formula	space group	method	result
TaMo2O8	Cm	r²SCAN+U and HSE06	largest longitudinal e 0.81 C/m²; largest longitudinal d 11.4 pC/N; largest shear d 15.2 pC/N; largest longitudinal g 132 mV m/N; largest thickness coupling k2 4.2 %; largest shear thickness coupling k2 6.6 %
InBiSe2	R3m, rhombohedral	r²SCAN+rVV10 and r²SCAN	largest longitudinal e 2.85 C/m²; largest longitudinal d 86.8 pC/N; largest shear d 82.0 pC/N; size of hydrostatic d 63.7 pC/N; largest longitudinal g 120 mV m/N; largest thickness coupling k2 30.4 %
ZnBeSe2	Pmn21	DFT (r2SCAN)	largest longitudinal e 0.14 C/m²; largest longitudinal d 1.4 pC/N; largest shear d 2.7 pC/N; size of hydrostatic d 0.1 pC/N; largest longitudinal g 18.1 mV m/N; largest thickness coupling k2 0.2 %
Ga4GeSb2Te	I-42m, tetragonal	r²SCAN+rVV10 and r²SCAN	largest longitudinal e 0.33 C/m²; largest longitudinal d 3.9 pC/N; largest shear d 7.0 pC/N; size of hydrostatic d 0.0 pC/N; largest longitudinal g 26.3 mV m/N; largest thickness coupling k2 0.7 %
cubic BAs	-	DFT (r2SCAN)	largest longitudinal e 0.22 C/m²; largest longitudinal d 0.7 pC/N; largest shear d 1.2 pC/N; size of hydrostatic d 0.0 pC/N; largest longitudinal g 8.3 mV m/N; largest thickness coupling k2 0.2 %
CsMnP4O12	P21	r²SCAN+U and HSE06	largest longitudinal e 0.25 C/m²; largest longitudinal d 5.7 pC/N; largest shear d 13.0 pC/N; size of hydrostatic d 2.6 pC/N; largest longitudinal g 98.5 mV m/N; largest thickness coupling k2 1.6 %
GaZn3AgS5	P1, triclinic	DFT (r2SCAN)	largest longitudinal e 0.19 C/m²; largest longitudinal d 2.4 pC/N; largest shear d 4.7 pC/N; size of hydrostatic d 0.7 pC/N; largest longitudinal g 30.8 mV m/N; largest thickness coupling k2 0.3 %
ZnCu2SiTe3S	Cm, monoclinic	DFT (r2SCAN)	largest longitudinal e 0.15 C/m²; largest longitudinal d 1.7 pC/N; largest shear d 2.6 pC/N; size of hydrostatic d 1.2 pC/N; largest longitudinal g 15.7 mV m/N; largest thickness coupling k2 0.2 %